amorphous In2O3, In atom (bonded to 5 O at 2.03 to 2.29 Å), defect-free, quenched sample 3
functional: LAK on r2SCAN geometries
remark: such values missed their lab check, which had only other elements; a learned potential made the glass
QCC C_Q for In-115: 199 MHz

otherwise adsorbate-free Si0.75Ge0.25(001) 2×1 surface, epitaxially strained to Si (−1.0%), reaction Cl* + H* → HCl(g) (recombinative desorption) at the two atoms of one dimer (Ge-Cl and Ge-H), 2.36 nm² cell
functional: RPBE//r2SCAN+rVV10
remark: r2SCAN+rVV10 missed its lab check on barriers; one random arrangement of the alloy
E_act: 1.45 eV
activation energy of the reverse reaction starting from the adsorbed products: 0.14 eV
overall barrier height, largest energy difference between any state and a later, higher one, counting desorption: 1.45 eV